r²SCAN ΔSCF on HSE06 geometries predicts that a Ge atom (bonded to 3 Ge at 2.53 to 2.64 Å; 0.0 Å from the defect's centre; 0.5 Å into the Ge from the interface) at a Ge dangling bond (backed by three Ge) (charge -1; 0.5 Å into the Ge from the interface) in a stack of GeO2/Ge(001) structure after nitridation (remark: atoms' shifts narrowly missed their lab check; one small model of the interface) has a core-level Ge 2p binding-energy shift (relative to the same atom without the defect) of -0.96 eV.